DFT results

[DFT (PBEsol)] CsAuC2(110) surface in P4/mmm, 13.4 Å film: ionization potential (IP) = 4.52 eV